{"formula": "orthorhombic ordered Sn0.1Ge0.2Si0.7", "sg": "Imm2", "case": "gallium incorporated on the silicon sublattice (GaSi) (site 4 of 7), sublattice concentration 1/35", "xc": "r2SCAN meta-GGA", "lattice parameter a [Å]": 3.939, "length of lattice vector b [Å]": 3.959, "lattice constant c [Å]": 28.16, "average distance from the dopant site to its 4 nearest neighbors [Å]": 2.410, "per-atom volume change ΔV/V0 [%]": 0.282}
{"formula": "rhombohedral Ni2PtSn4", "sg": "R-3m", "case": "neutral tin vacancy (VSn) (10-fold site), 28-atom simulation cell, with respect to the elemental phases", "xc": "DFT (PBEsol)", "E_f [eV]": 1.64}
{"formula": "monoclinic As4Ga7P2Sb", "sg": "Cm", "case": "neutral arsenic-on-gallium antisite (AsGa) (site 2 of 7), 42-atom simulation cell, with respect to the elemental phases", "xc": "HSE06 hybrid DFT", "remark": "doubtful: it includes the strain energy of another functional's geometry", "E_f [eV]": 2.50}
{"formula": "tetragonal IrPt2Zr", "sg": "P4/mmm", "case": "neutral nitrogen in an interstitial position (N(i)), 32-site supercell", "xc": "DFT (PBEsol)", "N(E) within ~0.4 eV of EF [states/eV per atom]": 0.483}
{"formula": "tetragonal Cs2FGaH4", "sg": "P4/mmm", "xc": "vdW-DF3-opt1", "atomic volume [A^3/atom]": 19.4}
{"formula": "Lu2Pt", "sg": "Pnma", "case": "(010) surface, 9.2 Å film", "xc": "N12", "vacuum work function [eV]": 2.94}
{"formula": "PtS", "sg": "P42/m", "case": "Ag substituting for Pt (site 2 of 3), 1 in 16", "xc": "DFT (PBEsol)", "energy of substitution [eV]": 0.97}
{"formula": "KMg2Zn2Bi3", "sg": "R-3m", "xc": "r2SCAN meta-GGA", "remark": "doubtful: the cell and its end members may not have kept one structure", "mixing energy relative to KMg4Bi3 and KZn4Bi3 in the R-3m structure [meV per atom]": -28.07}
{"formula": "rhombohedral NZnZr2", "sg": "R-3m", "case": "tin incorporated on the zirconium sublattice (SnZr), sublattice concentration 1/14", "xc": "rev-vdW-DF2", "remark": "doubtful: it includes the strain energy of another functional's geometry", "energy of substitution [eV]": 2.10}
{"formula": "CrB-type NdPt", "xc": "MS-B86bl", "magnetic moment per atom [μ_B/atom]": 1.65}
{"formula": "SnTi3O7", "sg": "P21/m", "case": "Ge substituting for Sn, 1 in 4", "xc": "HSE06 hybrid DFT", "lattice parameter a [Å]": 6.554, "length of lattice vector b [Å]": 3.758, "lattice constant c [Å]": 10.74, "average distance from the dopant site to its 5 nearest neighbors [Å]": 2.335, "per-atom volume change ΔV/V0 [%]": -0.222}
{"formula": "monoclinic ordered PtSe1.5Te0.5", "sg": "Pm", "case": "bismuth incorporated on the tellurium sublattice (BiTe), sublattice concentration 1/4", "xc": "HSE06+D3(BJ)", "N(E) within ~0.4 eV of EF [states/eV per atom]": 0.157}
{"formula": "SrPd2Bi", "sg": "R-3m", "case": "neutral Pd interstitial, 32-atom cell", "xc": "HSE06 hybrid DFT", "N(E) within ~0.4 eV of EF [states/eV per atom]": 0.345}
{"formula": "monoclinic CuF4Pb", "sg": "C2/m", "case": "(010) surface plane, 11.5 Å thick film", "xc": "HSE06 hybrid DFT", "IP [eV]": 8.68}
{"formula": "tetragonal ordered Hf0.2Ti0.8C", "sg": "I4/mmm", "case": "(110) surface plane, 8.7 Å thick film", "xc": "HSE06 hybrid DFT", "theoretical electronic band gap [eV]": 0.00}
{"formula": "MgRh4Zn3", "sg": "R-3m", "case": "(11-20) surface, 8.5 Å film", "xc": "r2SCAN meta-GGA", "vacuum work function [eV]": 4.64}
{"formula": "rhombohedral BKS2", "sg": "R-3c", "case": "(10-11) surface plane, 10.7 Å thick film", "xc": "PBEsol+D3(BJ)", "electron affinity [eV]": 2.55}
{"formula": "NiPtO4", "sg": "P2/m", "xc": "HSE12", "remark": "doubtful: it includes the strain energy of another functional's geometry", "mixing energy relative to NiO2 and PtO2 in the P-3m1 structure [meV per atom]": 36.20}
{"formula": "monoclinic AgCuO2", "sg": "P21/c", "case": "(010) surface plane, 9.8 Å thick film", "xc": "rev-vdW-DF2", "remark": "doubtful: it includes the strain energy of another functional's geometry", "γ_surf [J/m2]": 1.31}
{"formula": "monoclinic P3SbTi", "sg": "Pm", "xc": "SevenNet-0 (machine-learned potential)", "ΔEf [eV atom⁻¹]": -0.33}
{"formula": "BaZn2AlSn", "sg": "I4mm", "case": "(100) surface, 11.5 Å film", "xc": "rMS-RPBEl", "vacuum work function [eV]": 3.32}
{"formula": "triclinic ordered RbPt2Se1.5S1.5", "sg": "P1", "xc": "r2SCAN meta-GGA", "CBM effective mass [m0]": 0.43}
{"formula": "NiAuSn4", "sg": "P21/c", "xc": "MS0", "remark": "doubtful: it includes the strain energy of another functional's geometry", "ΔEf [eV atom⁻¹]": -0.15}
{"formula": "NiCu2Sn4", "sg": "R-3m", "case": "(0001) surface, 8.8 Å film", "xc": "HSE06 hybrid DFT", "theoretical electronic band gap [eV]": 0.00}
{"formula": "tetragonal In3PtY4", "sg": "P4/mmm", "case": "silver incorporated on the platinum sublattice (AgPt), sublattice concentration 1/4", "xc": "r2SCAN meta-GGA", "lattice parameter a [Å]": 3.562, "lattice constant c [Å]": 15.97, "average distance from the dopant site to its 8 nearest neighbors [Å]": 3.080, "per-atom volume change ΔV/V0 [%]": 0.681}
{"formula": "alpha-PbO2-type F2Mg", "case": "(010) surface plane, 8.3 Å thick film", "xc": "HSE06 hybrid DFT", "average nearest-neighbor distance [Å]": 1.923, "film thickness measured between the outermost atomic centers [Å]": 7.090, "shortest interatomic distance [Å]": 1.889}
{"formula": "monoclinic HfO8SnZn4", "sg": "P2/m", "xc": "sX-LDA", "theoretical widest band gap in the vicinity of the Fermi level [eV]": 3.439, "theoretical highest occupied to lowest unoccupied eigenvalue gap [eV]": 3.439}
{"formula": "tetragonal CaCu4Si3", "sg": "P4/mmm", "case": "bismuth incorporated on the silicon sublattice (BiSi) (5-fold site), sublattice concentration 1/12", "xc": "r2SCAN meta-GGA", "energy of substitution [eV]": 0.65}
{"formula": "Mo3VS6Se2", "sg": "Imm2", "case": "As substituting for Se, 1 in 4", "xc": "r²SCAN+D3(BJ)", "N(E) within ~0.4 eV of EF [states/eV per atom]": 0.450}
{"formula": "MgAu6Zn5", "sg": "C2/m", "case": "neutral N interstitial, 24-atom cell", "xc": "HSE06 hybrid DFT", "N(E) within ~0.4 eV of EF [states/eV per atom]": 0.208}
{"formula": "orthorhombic ordered SnSe0.5Te0.5", "sg": "Pmc21", "xc": "PET-MAD-S 1.6 (machine-learned potential)", "atomic volume [A^3/atom]": 31.1}
{"formula": "monoclinic ordered Mg0.5Cd0.25Zn0.25S", "sg": "Cm", "case": "(010) surface plane, 6.0 Å thick film", "xc": "DFT-LDA", "theoretical lowest direct band-gap energy E_dir [eV]": 2.567}